HISS+SOC predicts that ordered Mg0.5Zn0.5GeO3 [C2/c, #15] (remark: doubtful: it includes the strain energy of another functional's geometry) has an alloy formation enthalpy from the C2/c parent compounds MgGeO3 and ZnGeO3 of -3.679 meV/atom.